- CdSbS2Br in C2/m: HSE06+D3 formation energy -0.61 eV per atom
- Ge1 Hg2 P4 Si1 in I-4: HSE06 formation energy -0.08 eV per atom
- As3 Ge2 P1 Zn2 in C2: r2SCAN formation energy -0.24 eV per atom
- Pd1 Pt4 Sb2 in I4/mcm: r2SCAN+rVV10 formation energy -0.06 eV per atom
- Ho4 S3 in R-3m: r2SCAN formation energy -1.91 eV per atom
- hafnium molybdate (HfMo2O8) in C2/m: r2SCAN+rVV10 formation energy -2.58 eV per atom
- Al3 Dy2 Fe14 in R-3m: r2SCAN formation energy -0.06 eV per atom
- Zr3AlC2 MAX phase in P63/mmc: r2SCAN+rVV10 formation energy -0.87 eV per atom
- As1 In1 O3 in R3m: r2SCAN formation energy -1.52 eV per atom
- F1 Gd1 H1 I1 in R-3m: r2SCAN formation energy -2.23 eV per atom
- K1 Pb2 Pd2 in I4/mmm: r2SCAN formation energy -0.29 eV per atom
- S3 Sb1 Y1 in P21/m: r2SCAN+D4 formation energy -1.34 eV per atom
- CaPbTeO6 in P312: r2SCAN formation energy -1.63 eV per atom
- Al4 Ba1 in I4/mmm: r2SCAN formation energy -0.28 eV per atom; vs observed: formation enthalpy -28 kcal/mol (298 K)
- Al1 Ga1 Mg1 in Pnma: r2SCAN formation energy -0.12 eV per atom
- Sn(SO4)2 in C2/c: r2SCAN+rVV10 formation energy -1.41 eV per atom; vs observed: Sn(SO4)2 (phase not stated): formation enthalpy -389.4 kcal/mol (298 K)
- D019 Ti3Ga in P63/mmc: r2SCAN formation energy -0.35 eV per atom
- Li4MgAu in P3m1: r2SCAN formation energy -0.27 eV per atom
- Pr4 Se3 Si1 in I4/mmm: r2SCAN+rVV10 formation energy -1.89 eV per atom
- Na1 Pb7 in Fm-3m: r2SCAN formation energy -0.08 eV per atom
- Ti2Be2Ga in Cmmm: r2SCAN formation energy -0.37 eV per atom
- Ir1 Te1 Y4 in Pnma: r2SCAN formation energy -0.92 eV per atom
- Mo2 O6 V1 in Pmn21: r2SCAN+U formation energy -2.18 eV per atom
- bixbyite dysprosium sesquioxide: r2SCAN+rVV10 formation energy -3.96 eV per atom; vs observed: formation enthalpy -1866 kJ/mol, or -3.868 eV/atom (298 K)
- Bi2 Ge2 Se5 in P-3m1: r2SCAN+rVV10 formation energy -0.31 eV per atom
- Ta2PdAl3 in P63/mmc: PBEsol formation energy -0.53 eV per atom
- Ti4ZnBi2 in I4/mcm: r2SCAN formation energy -0.27 eV per atom
- NiAs-type scandium monotelluride in P63/mmc: r2SCAN formation energy -1.34 eV per atom
- MoAlSi in I4mm: r2SCAN formation energy -0.31 eV per atom
- Hf1 K2 Te3 in C2/m: r2SCAN formation energy -1.19 eV per atom
- thorium nitride chloride (ThNCl) in P4/nmm: r2SCAN formation energy -2.44 eV per atom
- Lu1 Na3 O8 P2 in Pnnm: r2SCAN0 formation energy -2.80 eV per atom